Simulation summary

r2SCAN+rVV10 predicts that the ligand transfer F* + Al(CH3)3 → CH3* + AlF(CH3)2, which hands CH3 to a top Al atom (originally bonded to 5 F; already with 2 CH3 in place of as many F) on α-AlF3(01-12) at the pentacoordinated surface site (1.92 nm² cell) (remark: the reference surface relaxed to a lower form) has a length of the C–Al bond formed in the reaction, in the product geometry of 1.98 Å.